Computed values

* PbAc2Br8 (#12): r2SCAN+rVV10 shifted to the HSE06 gap E_onset (direct absorption, α = 1/μm) 4.16 eV, theoretical excess of the optical onset over the energy gap 0.20 eV, E_onset (direct absorption, α = 10/μm) 4.69 eV, direct absorption coefficient at 589 nm 0.00 per μm, theoretical maximum power conversion efficiency of a 0.5 μm thick solar cell from direct absorption 0.0 %
* CePa2O7 (#166): r2SCAN shifted to the HSE06 gap E_onset (direct absorption, α = 1/μm) 3.03 eV, theoretical excess of the optical onset over the energy gap 0.09 eV, E_onset (direct absorption, α = 10/μm) 3.58 eV, direct absorption coefficient at 589 nm 0.00 per μm, theoretical maximum power conversion efficiency of a 0.5 μm thick solar cell from direct absorption 4.0 %
* RbLiNpS3 (#63): r2SCAN+rVV10 shifted to the HSE06 gap E_onset (direct absorption, α = 1/μm) 2.82 eV, theoretical excess of the optical onset over the energy gap 0.11 eV, E_onset (direct absorption, α = 10/μm) 3.86 eV, direct absorption coefficient at 589 nm 0.00 per μm, theoretical maximum power conversion efficiency of a 0.5 μm thick solar cell from direct absorption 6.2 %
* CoHfCl6 (#15): r2SCAN+U+rVV10 shifted to the HSE06 gap E_onset (direct absorption, α = 1/μm) 4.41 eV, theoretical excess of the optical onset over the energy gap 0.08 eV, E_onset (direct absorption, α = 10/μm) 5.24 eV, direct absorption coefficient at 589 nm 0.00 per μm, theoretical maximum power conversion efficiency of a 0.5 μm thick solar cell from direct absorption 0.0 %
* KLi2Br3 (#71): r2SCAN+rVV10 shifted to the HSE06 gap E_onset (direct absorption, α = 1/μm) 5.65 eV, theoretical excess of the optical onset over the energy gap 0.11 eV, E_onset (direct absorption, α = 10/μm) 6.55 eV, direct absorption coefficient at 589 nm 0.00 per μm, theoretical maximum power conversion efficiency of a 0.5 μm thick solar cell from direct absorption 0.0 %
* Ba2ReF8 (#12): r2SCAN shifted to the HSE06 gap E_onset (direct absorption, α = 1/μm) 4.28 eV, theoretical excess of the optical onset over the energy gap 0.24 eV, E_onset (direct absorption, α = 10/μm) 8.14 eV, direct absorption coefficient at 589 nm 0.00 per μm, theoretical maximum power conversion efficiency of a 0.5 μm thick solar cell from direct absorption 0.0 %
* C6H16O4SSn (P-1): r2SCAN+rVV10 shifted to the HSE06 gap E_onset (direct absorption, α = 1/μm) 6.27 eV, theoretical excess of the optical onset over the energy gap 0.10 eV, E_onset (direct absorption, α = 10/μm) 6.54 eV, direct absorption coefficient at 589 nm 0.00 per μm, theoretical maximum power conversion efficiency of a 0.5 μm thick solar cell from direct absorption 0.0 %
* C3H6NO5PZn (#14): r2SCAN+rVV10 shifted to the HSE06 gap E_onset (direct absorption, α = 1/μm) 6.75 eV, theoretical excess of the optical onset over the energy gap 0.17 eV, E_onset (direct absorption, α = 10/μm) 7.13 eV, direct absorption coefficient at 589 nm 0.00 per μm, theoretical maximum power conversion efficiency of a 0.5 μm thick solar cell from direct absorption 0.0 %
* CsAcTiO4 (P21/m): r2SCAN shifted to the HSE06 gap E_onset (direct absorption, α = 1/μm) 5.94 eV, theoretical excess of the optical onset over the energy gap 0.37 eV, E_onset (direct absorption, α = 10/μm) 6.16 eV, direct absorption coefficient at 589 nm 0.00 per μm, theoretical maximum power conversion efficiency of a 0.5 μm thick solar cell from direct absorption 0.0 %
* AgFe2F8 (#12): r2SCAN+U shifted to the HSE06 gap E_onset (direct absorption, α = 1/μm) 2.98 eV, theoretical excess of the optical onset over the energy gap 0.12 eV, E_onset (direct absorption, α = 10/μm) 3.51 eV, direct absorption coefficient at 589 nm 0.00 per μm, theoretical maximum power conversion efficiency of a 0.5 μm thick solar cell from direct absorption 4.8 %
* BaMn2O(PO4)2 (#5): r2SCAN+U shifted to the HSE06 gap E_onset (direct absorption, α = 1/μm) 3.42 eV, theoretical excess of the optical onset over the energy gap 0.10 eV, E_onset (direct absorption, α = 10/μm) 4.09 eV, direct absorption coefficient at 589 nm 0.00 per μm, theoretical maximum power conversion efficiency of a 0.5 μm thick solar cell from direct absorption 1.4 %
* BaGa2ZrCl8 (#10): r2SCAN+rVV10 shifted to the HSE06 gap E_onset (direct absorption, α = 1/μm) 3.18 eV, theoretical excess of the optical onset over the energy gap 0.28 eV, E_onset (direct absorption, α = 10/μm) 3.24 eV, direct absorption coefficient at 589 nm 0.00 per μm, theoretical maximum power conversion efficiency of a 0.5 μm thick solar cell from direct absorption 2.9 %
* Li2TcF6 (#136): r2SCAN shifted to the HSE06 gap E_onset (direct absorption, α = 1/μm) 4.57 eV, theoretical excess of the optical onset over the energy gap 0.20 eV, E_onset (direct absorption, α = 10/μm) 7.32 eV, direct absorption coefficient at 589 nm 0.00 per μm, theoretical maximum power conversion efficiency of a 0.5 μm thick solar cell from direct absorption 0.0 %
* Cr2OCl2 (#70): r2SCAN+U shifted to the HSE06 gap E_onset (direct absorption, α = 1/μm) 4.06 eV, theoretical excess of the optical onset over the energy gap 0.20 eV, E_onset (direct absorption, α = 10/μm) 4.15 eV, direct absorption coefficient at 589 nm 0.00 per μm, theoretical maximum power conversion efficiency of a 0.5 μm thick solar cell from direct absorption 0.0 %
* Y2(SeO3)3 (#2): r2SCAN shifted to the HSE06 gap E_onset (direct absorption, α = 1/μm) 5.68 eV, theoretical excess of the optical onset over the energy gap 0.15 eV, E_onset (direct absorption, α = 10/μm) 5.93 eV, direct absorption coefficient at 589 nm 0.00 per μm, theoretical maximum power conversion efficiency of a 0.5 μm thick solar cell from direct absorption 0.0 %
* (C8H14N2)Cl2 (P-1): r2SCAN+rVV10 shifted to the HSE06 gap E_onset (direct absorption, α = 1/μm) 5.14 eV, theoretical excess of the optical onset over the energy gap 0.19 eV, E_onset (direct absorption, α = 10/μm) 5.33 eV, direct absorption coefficient at 589 nm 0.00 per μm, theoretical maximum power conversion efficiency of a 0.5 μm thick solar cell from direct absorption 0.0 %
* SrPb2I6 (C2/m): r2SCAN+rVV10 shifted to the HSE06 gap E_onset (direct absorption, α = 1/μm) 3.50 eV, theoretical excess of the optical onset over the energy gap 0.09 eV, E_onset (direct absorption, α = 10/μm) 4.03 eV, direct absorption coefficient at 589 nm 0.00 per μm, theoretical maximum power conversion efficiency of a 0.5 μm thick solar cell from direct absorption 1.2 %
* K2HgBr2F2 (I4/mmm): r2SCAN+rVV10 shifted to the HSE06 gap E_onset (direct absorption, α = 1/μm) 3.97 eV, theoretical excess of the optical onset over the energy gap 0.68 eV, E_onset (direct absorption, α = 10/μm) 4.68 eV, direct absorption coefficient at 589 nm 0.00 per μm, theoretical maximum power conversion efficiency of a 0.5 μm thick solar cell from direct absorption 0.0 %
* GdTaO4 (P2/c): r2SCAN shifted to the HSE06 gap E_onset (direct absorption, α = 1/μm) 6.15 eV, theoretical excess of the optical onset over the energy gap 0.48 eV, E_onset (direct absorption, α = 10/μm) 6.31 eV, direct absorption coefficient at 589 nm 0.00 per μm, theoretical maximum power conversion efficiency of a 0.5 μm thick solar cell from direct absorption 0.0 %
* C3H9N3O2 (#19): r2SCAN+rVV10 shifted to the HSE06 gap E_onset (direct absorption, α = 1/μm) 6.39 eV, theoretical excess of the optical onset over the energy gap 0.03 eV, E_onset (direct absorption, α = 10/μm) 6.76 eV, direct absorption coefficient at 589 nm 0.00 per μm, theoretical maximum power conversion efficiency of a 0.5 μm thick solar cell from direct absorption 0.0 %
* C9H13FN6O3 (#2): r2SCAN+rVV10 shifted to the HSE06 gap E_onset (direct absorption, α = 1/μm) 4.28 eV, theoretical excess of the optical onset over the energy gap 0.23 eV, E_onset (direct absorption, α = 10/μm) 4.48 eV, direct absorption coefficient at 589 nm 0.00 per μm, theoretical maximum power conversion efficiency of a 0.5 μm thick solar cell from direct absorption 0.0 %
* C19H13ClO2 (#4): r2SCAN+rVV10 shifted to the HSE06 gap E_onset (direct absorption, α = 1/μm) 3.48 eV, theoretical excess of the optical onset over the energy gap 0.06 eV, E_onset (direct absorption, α = 10/μm) 3.49 eV, direct absorption coefficient at 589 nm 0.00 per μm, theoretical maximum power conversion efficiency of a 0.5 μm thick solar cell from direct absorption 1.3 %
* RbTlFeCl4 (#2): r2SCAN+U+rVV10 shifted to the HSE06 gap E_onset (direct absorption, α = 1/μm) 3.87 eV, theoretical excess of the optical onset over the energy gap 0.23 eV, E_onset (direct absorption, α = 10/μm) 5.58 eV, direct absorption coefficient at 589 nm 0.00 per μm, theoretical maximum power conversion efficiency of a 0.5 μm thick solar cell from direct absorption 0.2 %
* Cs2BaIn2Br6 (#12): r2SCAN+rVV10 shifted to the HSE06 gap E_onset (direct absorption, α = 1/μm) 3.25 eV, theoretical excess of the optical onset over the energy gap 0.00 eV, E_onset (direct absorption, α = 10/μm) 3.42 eV, direct absorption coefficient at 589 nm 0.00 per μm, theoretical maximum power conversion efficiency of a 0.5 μm thick solar cell from direct absorption 2.5 %